We ran r²SCAN on Zn₆SeSTe₄ (No. 21) and found that its calculated band gap is 1.58 eV. We ran PET-OMAD-S (machine-learned potential) on B2 CoAl (P = 3 GPa) (remark: without LO-TO splitting) and found that its top zone-centre optical mode is 346 cm-1. We ran r²SCAN on Lu2TaNbO8 (Immm) (-1.2% uniaxial strain along [001]) and found that its V/N is 12.7 A^3/atom. We ran r²SCAN on ZrO₂ (No. 136) (fixed TiO₂ cell) and found that its calculated band gap is 4.63 eV. In experiments on unstrained ZrO2 (phase not stated), the band gap is 5.7 eV (approximate). When CoPtAl2 (P4/mmm) is calculated with PET-OMat-S (machine-learned potential), the V/N is 13.2 A^3/atom. When ScRuB (No. 189) is calculated with PET-MAD-S 1.6 (machine-learned potential), the ΔE_f is -0.65 eV/atom. We ran r²SCAN on rock-salt CaSe and found that its V/N is 26.2 A^3/atom. We ran PBEsol+D3(BJ) on Ga₂AlAs₃ (No. 44) (+2% biaxial strain parallel to (001)) and found that its hole effective mass (harmonic mean over directions) is 0.123 m0, its E_strain is 6.022 meV atom⁻¹ and its mean in-plane stress (negative in compression) is 2.114 GPa. We ran MS2 on WC-type TaAs and found that its DOS within ~0.2 eV of E_F is 0.139 states/eV per atom. We ran PBE on Pd₈In₃Sn (No. 187) and found that its ρ is 10.59 g/cm3, its nearest-neighbor distance averaged over all atoms is 2.707 Å, its a-axis lattice constant is 4.573 Å, its unit-cell edge length c is 11.38 Å and its mean distance between the tin site and the 11 closest atoms is 2.863 Å. We ran rev-vdW-DF2 on ordered MgTe₀.₅S₀.₅ (No. 8) (remark: doubtful: it includes the strain energy of another functional's geometry) and found that its ΔE_f is -1.21 eV/atom. We ran GFN1-xTB (tight binding) on ordered Hf₀.₂₅Ti₀.₇₅O₂ (No. 8) (-0.75% biaxial strain parallel to (001)) and found that its E_strain is 1.010 meV atom⁻¹ and its mean in-plane stress (negative in compression) is -1.981 GPa. When Ba2Al4AsP3 (P21) (-1.5% uniaxial strain along [100]) is calculated with PBE, the a-axis lattice constant is 7.312 Å, the cell parameter along the b axis is 9.917 Å, the unit-cell edge length c is 7.636 Å, the ρ is 3.652 g/cm3, the nearest-neighbor distance averaged over all atoms is 2.590 Å and the minimum first-shell distance around As is 2.519 Å. When HfTiN2 (P4/mmm) is calculated with PBE, the DOS within ~0.2 eV of E_F is 0.396 states/eV per atom and the avg. Fermi velocity v_F is 7.590 10⁵ m/s. When an atomically thin sheet of WTe₂ (-0.8% in-plane biaxial strain) is calculated with PBEsol, the nearest-neighbor distance averaged over all atoms is 2.709 Å, the thickness d from the bottommost to the topmost atom is 3.650 Å, the minimum first-shell distance around Te is 2.709 Å and the distance from tellurium to the furthest atom in its first coordination sphere is 2.709 Å. We ran PET-OMAD-S (machine-learned potential) on InB₇P₅As₃ (No. 8) and found that its elastic Debye temperature θ_D is 634.5 K. When Co₃NiSi₄ (No. 146) (P = 3 GPa) is calculated with GFN1-xTB (tight binding), the V/N is 11.5 A^3/atom. When ScPb₂BiO₆ (No. 38) (fixed ScPb₂TaO₆ cell) is calculated with HSE06, the calculated lowest direct bandgap is 0.973 eV. When ordered Hf₀.₅Zr₀.₅O₂ (No. 7) (-4.5% biaxial strain parallel to (001), zero out-of-plane strain) is calculated with PBEsol (remark: doubtful), the hole effective mass (harmonic mean over directions) is 1.248 m0. We ran LDA on ordered W₀.₅Mo₀.₅Si₂ (No. 65) (-1.5% biaxial strain parallel to (100)) and found that its DOS within ~0.2 eV of E_F is 0.076 states/eV per atom, its E_strain is 11.64 meV atom⁻¹ and its mean in-plane stress (negative in compression) is -9.800 GPa. We ran PBEsol0 on zinc-blende AlP (No. 216) (+1.2% biaxial strain parallel to (110)) and found that its calculated band gap is 2.83 eV. Experiment gives unstrained AlP (F-43m) a band gap of 2.49 eV. We ran WC on Ag2CoAl (P4/mmm) and found that its avg. Fermi velocity v_F is 3.134 10⁵ m/s. When Sn₂Si₄C₃Ge₃ (No. 156) is calculated with rev-vdW-DF2 (remark: doubtful), the a-axis lattice constant is 3.365 Å. When V4Ni4SnSi3 (P-43m) (-1.6% uniaxial strain along [111]) is calculated with PBE, the net magnetization is 0.32 μB per atom. We ran PET-OMAD-S (machine-learned potential) on Ba₃TiO₅ (No. 140) and found that its V/N is 17.2 A^3/atom. When HfZrCl8 (P2) (+3% biaxial strain in the (001) plane, other dimensions held) is calculated with HSE06@PBE, the calculated band gap is 5.29 eV. When MgZrO₃ (No. 8) is calculated with PBE, the ρ is 4.399 g/cm3, the nearest-neighbor distance averaged over all atoms is 2.034 Å, the a-axis lattice constant is 15.20 Å, the cell parameter along the b axis is 3.229 Å, the unit-cell edge length c is 7.784 Å and the β angle of the conventional unit cell is 104.1 °. We ran PBEsol on ordered CsI₀.₅Br₀.₅ (No. 225) (+0.8% biaxial strain parallel to (001)) (remark: without LO-TO splitting) and found that its top zone-centre optical mode is 69 cm-1. We ran PBEsol on In2Ga2As3Sb (Pm) and found that its ΔE_f is -0.18 eV/atom. We ran LDA on an atomically thin sheet of MoPtS₄ and found that its DOS within ~0.2 eV of E_F is 0.789 states/eV per atom. When ordered MoS₁.₅Se₀.₅ (No. 156) is calculated with GFN1-xTB (tight binding) (remark: doubtful: it relaxed to a cell whose proportions differ from the given one's by over 8%), the V/N is 18.5 A^3/atom. We ran PBEsol on body-centered cubic Mo (P = 6 GPa) and found that its DOS within ~0.2 eV of E_F is 0.616 states/eV per atom, its avg. Fermi velocity v_F is 8.208 10⁵ m/s and its temperature of fusion (T_fus) is 3012 K. Experiment gives Mo (bcc, Im-3m) at ambient pressure a melting point of 2622 °C.